Computed values

trigonal TaWSSe3 (space group P-3m1, no. 164) (at 8 GPa) was studied in HSE06+D3(BJ), where its DOS near EF (about ±0.4 eV) equals 0.285 states/eV per atom, its shear modulus (VRH average) equals 64.28 GPa, its aggregate Young's modulus Y (VRH) equals 162.2 GPa, its C11 equals 252.3 GPa, its C12 equals 76.69 GPa and its C13 equals 43.10 GPa.
Within GW (G0W0@r²SCAN), tetragonal Rb2TaSBr5 (space group I4mm, no. 107) (in the unit cell of Cs2TaSBr5) is found to have a computed smallest valence-to-conduction band gap at the same k-point of 4.177 eV.
Within TASK, tetragonal ordered Ga0.5Al0.5P0.5Sb0.5 (space group P-4m2, no. 115) is found to have an average electron effective mass of 0.22 m_0.
Within rSCAN, Pd2In3 (space group P-3m1) (+2.4% biaxial strain in the (0001) plane, other dimensions held) is found to have a computed band gap of 0.00 eV.
Within LDA, hexagonal InTa3Bi5 (space group P6/mmm, no. 191) ((10-10)-plane biaxial strain: -2%) is found to have a computed band gap of 0.00 eV.
Within r2SCAN, YSc3Sb3Te (space group Immm) (Immm order with 42% unlike pairs) is found to have an average volume per atom of 26.6 Å^3/atom.
Within rSCAN, orthorhombic ordered In0.25Ga0.75P0.25Sb0.75 (space group Amm2, no. 38) is found to have a median photon energy of the optical transitions of 3.407 eV.
rhombohedral Cu3VS3Te (space group R3m, no. 160) was studied in HSE06, where its formation enthalpy equals -0.63 eV/atom.